First-principles data

intermetallic Rb₃Li₂Sn₉ (space group Immm) by r2SCAN -> volume 30.5 Å³/atom
manganese gallium boride Mn₂GaB₂ (space group Cmmm) by r2SCAN -> volume 9.9 Å³/atom